First-principles data

Cl-covered Si(100) at 5.1 Cl atoms/nm², starting from the clean p(2×2) buckled-dimer surface, removal of one surface atom as SiCl2(g), surface area of 1.18 nm² per cell; RPBE//r2SCAN+rVV10 (remark: not checked against measurements; an upper bound); removal energy (at the easiest site found, with any ligands taken from the surface) 4.00 eV